First-principles data

* Hg3CdS4 (P-43m): DFT (PBEsol) lowest zone-center optical phonon frequency (negative if imaginary) 23.46 1/cm
* LaMnCoP2 (I-4m2), on the lattice of SrMnCoP2: PET-OMat-S (machine-learned potential) lowest zone-center optical phonon frequency (negative if imaginary) 91.72 1/cm
* PdNiSi (P4/nmm): hybrid DFT (HSE06) lowest zone-center optical phonon frequency (negative if imaginary) 128.1 1/cm
* CoAlF5 (Immm): MACE-MPA-0 (machine-learned potential) lowest zone-center optical phonon frequency (negative if imaginary) 60.76 1/cm
* NbSe (niobium monoselenide) (P6_3/mmc): hybrid DFT (HSE06) lowest zone-center optical phonon frequency (negative if imaginary) 134.8 1/cm
* AlInGa2N2As2 (Pm), +4.5% biaxial strain in the (001) plane: DFT (r2SCAN) lowest zone-center optical phonon frequency (negative if imaginary) 85.20 1/cm
* NbPtZn (P-6m2): DFT-LDA lowest zone-center optical phonon frequency (negative if imaginary) 76.10 1/cm
* Hf3ZrSe5Te3 (P3m1), on the lattice of Hf3TiSe5Te3: rVV10 lowest zone-center optical phonon frequency (negative if imaginary) 15.97 1/cm